Crystal	Symmetry	Functional	Remark	Orientationally averaged effective hole mass (harmonic average) [mₑ]
Ge1 S3 Se3 Sn2	R3	OFR2	doubtful	0.598
Ga1 O3 Y1	Pcca	r²SCAN	-	0.924